Computed values

Q: What does HSE06 on r²SCAN geometries give for an In atom (bonded to 5 O; 3.70 Å from the defect) at interstitial H (charge -1; as a hydroxyl; nearest metals Ga at 2.4 Å, In at 2.5 Å, Zn at 2.6 Å, In at 2.6 Å and Ga at 3.5 Å) in a-InGaZnO4 cooled at a rate of 3 × 10¹² K/s (remark: such values missed their lab check, which had only other elements; a learned potential made the glass; metals trap two of the electrons, and in HSE06 such forms are almost never as stable as charge +1; includes a lasting rearrangement of the glass)?
A: The ¹¹⁵In NMR quadrupolar coupling parameter C_Q is -229 MHz.

Task: estimate the LAK on r²SCAN geometries result for an In atom (bonded to 6 O; 3.91 Å from the defect) at interstitial H (charge +1; as a hydroxyl; nearest metals In at 2.7 Å, In at 2.8 Å, In at 2.8 Å, In at 3.0 Å and In at 3.0 Å) in amorphous In-Ga oxide (In:Ga = 3:1) (remark: such values missed their lab check, which had only other elements; a learned potential made the glass; includes a lasting rearrangement of the glass).
Answer: ¹¹⁵In NMR quadrupolar coupling parameter C_Q -179 MHz

Q: What does r2SCAN meta-GGA give for an In atom (bonded to 4 O at 2.04 to 2.13 Å) in amorphous indium gallium zinc oxide with an atomic ratio of In:Ga:Zn = 1:1:2 (sample 1, generated by quenching, no defect introduced) (remark: such values missed their lab check, which had only other elements; a learned potential made the glass)?
A: The ¹¹⁵In NMR quadrupolar coupling parameter C_Q is -268 MHz and the asymmetry ηQ of the quadrupole coupling tensor is 0.84.

Task: estimate the LAK on r²SCAN geometries result for an In atom (bonded to 5 O; 3.84 Å from the defect) at an O vacancy (charge +2; the missing O was bonded to 3 In and 1 Zn; nearest metals In at 2.1 Å, Zn at 2.5 Å, In at 2.6 Å, In at 2.6 Å and In at 3.5 Å) in a-InZnO (In:Zn = 1:1) (remark: such values missed their lab check, which had only other elements; a learned potential made the glass; includes a lasting rearrangement of the glass).
Answer: ¹¹⁵In NMR quadrupolar coupling parameter C_Q -457 MHz

Task: estimate the HSE06 on r²SCAN geometries result for an In atom (bonded to 6 O at 2.10 to 2.47 Å) in amorphous In-Ga-Zn oxide (In:Ga:Zn = 2:1:1) (defect-free, quenched sample 7) (remark: such values missed their lab check, which had only other elements; a learned potential made the glass).
Answer: ¹¹⁵In NMR quadrupolar coupling parameter C_Q 281 MHz

Task: estimate the HSE06 on r²SCAN geometries result for an In atom (bonded to 5 O; 3.13 Å from the defect) at interstitial H (charge +1; as a hydroxyl; nearest metals Zn at 2.5 Å, In at 2.6 Å, In at 2.7 Å, In at 3.1 Å and Ga at 3.2 Å) in amorphous In-Ga-Zn oxide (In:Ga:Zn = 5:1:6) (remark: such values missed their lab check, which had only other elements; a learned potential made the glass).
Answer: ¹¹⁵In NMR quadrupolar coupling parameter C_Q 155 MHz

Task: estimate the r2SCAN meta-GGA result for an In atom (bonded to 5 O; 3.53 Å from the defect) at interstitial H (charge +1; as a hydroxyl; nearest metals Ga at 2.5 Å, Zn at 2.6 Å, In at 2.7 Å, In at 2.9 Å and In at 3.1 Å) in amorphous indium gallium zinc oxide with an atomic ratio of In:Ga:Zn = 3:1:1 (remark: such values missed their lab check, which had only other elements; a learned potential made the glass).
Answer: ¹¹⁵In NMR quadrupolar coupling parameter C_Q -282 MHz and asymmetry ηQ of the quadrupole coupling tensor 0.30

Task: estimate the r2SCAN meta-GGA result for an In atom (bonded to 6 O at 2.11 to 2.37 Å) in amorphous indium gallium zinc oxide with an atomic ratio of In:Ga:Zn = 5:1:3 (sample 1, generated by quenching, no defect introduced) (remark: such values missed their lab check, which had only other elements; a learned potential made the glass).
Answer: ¹¹⁵In NMR quadrupolar coupling parameter C_Q 219 MHz and asymmetry ηQ of the quadrupole coupling tensor 0.15